Within r2SCAN+rVV10, the short-circuited Mo(110)/Pca2_1-Hf₀.₅Zr₀.₅O₂(001)/Mo(110) heterostructure (8 cation planes thick, ordered alloy, bcc Mo strained to fit the film, abrupt single-domain model, polarization counted from cubic fluorite, with 1/2 O added for each outermost cation at its top interface, polarized toward the top interface, at the interface that the polarization points away from) (remark: not checked against measurements) is found to have a distance from the film's outermost cations to the electrode's first plane of 2.79 Å, a buckling of the electrode's first plane of 0.26 Å, a Bader charge of the nearer half of the electrode of 3.06 e/nm², a mean Bader charge of the film's outermost O of -1.25 e and a greatest height of the film's O beyond its outermost cations of 1.48 Å. Within r2SCAN+rVV10, the short-circuited Ru(0001)/Pca2_1-Hf₀.₅Zr₀.₅O₂(111)/Ru(0001) heterostructure (4 cation planes thick, ordered alloy, hcp Ru strained to fit the film, abrupt single-domain model, polarization counted from cubic fluorite, at the interface that the polarization points toward) (remark: not checked against measurements) is found to have a distance from the film's outermost cations to the electrode's first plane of 2.80 Å, a buckling of the electrode's first plane of 0.16 Å, a Bader charge of the nearer half of the electrode of -0.80 e/nm², a mean Bader charge of the film's outermost O of -1.27 e and a greatest height of the film's O beyond its outermost cations of 0.79 Å. Within r2SCAN+rVV10, a shorted capacitor of wurtzite Al0.67Sc0.33N (0001) between Pt(111) electrodes (8 cation planes thick, ordered alloy with zigzag chains of the rarer cation, fcc Pt strained to fit the film, abrupt single-domain model, with 2/3 N added for each outermost cation at its top interface, polarized toward the top interface, at the interface that the polarization points toward) (remark: not checked against measurements) is found to have a distance from the film's outermost cations to the electrode's first plane of 2.87 Å, a buckling of the electrode's first plane of 0.13 Å, a Bader charge of the nearer half of the electrode of 2.03 e/nm², a mean Bader charge of the film's outermost N of -1.74 e and a greatest height of the film's N beyond its outermost cations of 1.75 Å.